DFT results

According to GAM, Sn3Ge2Si2 in P1 has a calculated energy separation between the highest filled and lowest empty states of 0.000 eV. At the r2SCAN meta-GGA level, the (001) surface of Co2Pd3Ni4 in C2/m (22.0 Å film) shows an E_surf of 2.02 J/m2.